Simulation summary

RPBE//rev-vdW-DF2 gives the reaction Mo((CH3)3CN)2(N(CH3)2)2* → Mo((CH3)3CN)(N(CH3)2)2* + (CH3)3CN* on Mo(110) precovered with 3.4 N(CH3)2 per nm² (periodic surface cell of 1.75 square nanometres) (remark: it binds differently on the clean surface) a ΔΔE_TS (covered − clean, each vs. gas phase) of 6.88 eV. optB88-vdW//rev-vdW-DF2 gives the reaction Ru(chd)(CO)3* + O* → Ru(cyclo[CH2CHCHCHCHCH])(CO)3* + OH* on Ru(0001) precovered with 7.5 O per nm² (1.59 nm² cell, chd: 1,3-cyclohexadiene) (remark: the same calculation in rev-vdW-DF2 missed its lab check on clean surfaces' barriers; the clean surface's cell may differ in width) a ΔΔE_TS (covered − clean, each vs. gas phase) of 1.54 eV. rev-vdW-DF2 predicts that Rh(acac)3* → Rh(acac)2* + acac* on Si-precovered Rh(111) (10.2 Si/nm²) (1.57 nm² cell, acac: acetylacetonate) (remark: this method missed its lab check on clean surfaces' barriers; the saddle is mainly another motion than the bond's breaking; the clean surface's value is doubtful) has a ΔΔE_TS (covered − clean, each vs. gas phase) of 0.09 eV. optB88-vdW//rev-vdW-DF2 gives the reaction Ir(EtCp)(cod)* → Ir(cyclo[C(CHCH3)CHCHCHCH])(cod)* + H* on Ir(111) precovered with 1.2 (EtCp) per nm² (1.61 nm² cell, cod: 1,5-cyclooctadiene) (remark: the same calculation in rev-vdW-DF2 missed its lab check on clean surfaces' barriers; the barrier may be too high, as the path starts above the reactants' lowest state; it binds differently on the clean surface) a ΔΔE_TS (covered − clean, each vs. gas phase) of 0.29 eV.